## α-cristobalite SiO2(101) with 4.9 single silanols per nm², band of the Si-O stretch of OH bonded to Si (mixed with the bend of OH bonded to Si; motion of the slab's own bonds; the lower in wavenumber of 2 such; 2 modes per cell) at the reacting site after the step O-Ru(C5H5)* + H2O + H2O → O-Ru(OH)* + CpH + H2O (earlier: RuCp2 binds at O-H and loses Cp as CpH), 1.6 nm² cell
rev-vdW-DF2 results
remark: the product may have lower forms
mean length of the stretching bonds: 1.650 Å

## hydroxylated w-ZnO(0001) with a bridging OH density of 5.6 nm⁻², band of the Zn-O stretch of O bonded to Hf and Zn (mixed with the Zn-O stretch of OH bonded to Hf and Zn; one mode per cell) at the reacting site after the step O-H* + HfCl4 → O-HfCl3* + HCl, 1.1 nm² cell
rev-vdW-DF2 results
remark: the slab has an unscreened polarization field; the product may have lower forms
mean length of the stretching bonds: 1.906 Å

## bare rhodium (111) substrate, band of the antisymmetric C-H stretch of CH3 bonded to Al and Rh (2 modes per cell) at the reacting site before the step Cl* + AlMe2* → AlMe2Cl (earlier: AlMe2Cl monomer dissociates at its bond to Cl), 1.0 nm² cell
r²SCAN+rVV10 results
mean length of the stretching bonds: 1.098 Å
Cartesian force constant between the bond's two atoms (along the bond): 28.9 eV/Å²

## β-Si3N4(0001) (OH: 6.0 nm⁻², NH: 6.0 nm⁻²), band of the antisymmetric Si-N stretch of NH bonded to two Si (mixed with the Si-O stretch of OH bonded to Si; one mode per cell) at the reacting site before the step O-H* + HfCl4 → O-HfCl3* + HCl, 1.5 nm² cell
HSE06-D3(BJ) results
mean length of the stretching bonds: 1.716 Å